First-principles data

compound, symmetry, system, method, remark, result
Ca4CdAg3, Im-3m, -, DFT-HSE06, -, formation energy -0.3 eV/atom
SrPtAl6, P4/mmm, -, SG4, -, density of states within about 0.4 eV of the Fermi level 0.297 states/eV per atom
BeZnHg3Te5, P1, -, DFT (LDA), doubtful: the gap is so narrow that the bands may be crossed or inverted, calculated band gap 0.1 eV
Cd2GeSe4, I-4, "neutral Cd interstitial, 35-atom cell", DFT (LDA), -, calculated widest gap near the Fermi level 0.643 eV; calculated gap between filled and empty levels 0.000 eV
AuAg2SiSe4, I-42m, "Al substituting for Si, 1 in 4", DFT-PBEsol, -, substitution energy -0.5 eV
Ir5CoAl4, P4/mmm, "(110) surface, 4.2 Å film", HISS, -, density of states within about 0.2 eV of the Fermi level 0.306 states/eV per atom; spin polarisation near the Fermi level -7.66 %; largest spin moment on one atom 2.420 μB
CoIn5, I4/mcm, "Ni substituting for Co, 1 of 4 replaced", rMS-RPBEl, -, density of states within about 0.4 eV of the Fermi level 0.481 states/eV per atom
Cd3Ga2HfO8, Cm, "neutral O vacancy defect (site 4 of 8), supercell size: 28 atoms, reference: pure elements", DFT-r2SCAN, -, formation energy 2.6 eV
LiBaP, P-6m2, "(11-20) slab, 4.4 Å thick film", MACE-MPA-0 (machine-learned potential), -, surface energy 0.5 J/m2
KZrSe2F, P2_1/m, "(010) slab, 3.8 Å thick film", DFT-r2SCAN, -, surface energy 0.4 J/m2
ZnAl3, P4/mmm, "(110) surface, 4.0 Å film", DFT-r2SCAN, -, work function 4.4 eV
Pd13In3, Amm2, "neutral Pd vacancy defect (site 4 of 7), supercell size: 32 atoms, chemical potential limit: Pd-rich", MACE-MPA-0 (machine-learned potential), -, formation energy 1.2 eV